DFT results

Task: estimate the rev-vdW-DF2 result for cyclo[CH(SiCl3)CHCHCHCH] adsorbed on Si-terminated C49-TiSi2(021) (axes a < c < b).
Answer: adsorption-induced change in zero-point energy 0.03 eV, q_Bader(ads) -1.10 e, adsorption-induced work function shift Δφ for a surface area of 1.36 nm² per adsorbate -0.17 eV and wavenumber of the stiffest harmonic adsorbate mode 3112 cm^-1

Q: What does rev-vdW-DF2 give for AlHF2(ads) on Ru(0001)?
A: The adsorption-induced change in zero-point energy is 0.02 eV, the q_Bader(ads) is 0.19 e, the adsorption-induced work function shift Δφ for a surface area of 1.02 nm² per adsorbate is 0.61 eV and the wavenumber of the stiffest harmonic adsorbate mode is 1705 cm^-1.

Q: What does rev-vdW-DF2 give for MoI3 adsorbed on tetragonal MoSi2(110) with mixed Mo/Si termination?
A: The adsorption-induced change in zero-point energy is 0.03 eV, the q_Bader(ads) is -0.81 e, the adsorption-induced work function shift Δφ for a surface area of 1.25 nm² per adsorbate is 0.29 eV and the wavenumber of the stiffest harmonic adsorbate mode is 265 cm^-1.

Q: What does rev-vdW-DF2 give for AlF adsorbed on Mo(321)?
A: The adsorption-induced change in zero-point energy is 0.04 eV, the q_Bader(ads) is 0.30 e, the adsorption-induced work function shift Δφ for a surface area of 1.11 nm² per adsorbate is 0.53 eV and the wavenumber of the stiffest harmonic adsorbate mode is 774 cm^-1.

Q: What does rev-vdW-DF2 give for HCOOH(ads) on Rh(211)?
A: The adsorption-induced change in zero-point energy is 0.01 eV, the q_Bader(ads) is -0.01 e, the adsorption-induced work function shift Δφ for a surface area of 1.07 nm² per adsorbate is -0.57 eV and the wavenumber of the stiffest harmonic adsorbate mode is 3014 cm^-1.